First-principles data

KCo2Zn9 in P6/mmm was studied in MACE-MPA-0 (machine-learned potential), where its formation energy equals 0.0 eV atom⁻¹.

Within DFT (PBE), AlIn3N2P2 in Cm is found to have a formation energy of -0.1 eV atom⁻¹.

Co2Ni3Si10 in I4/mmm was studied in r2SCAN+rVV10, where its formation energy equals -0.4 eV atom⁻¹.

Within BLYP, TiVO4 in Cmmm (remark: doubtful: it includes the strain energy of another functional's geometry) is found to have a formation energy of -3.0 eV atom⁻¹.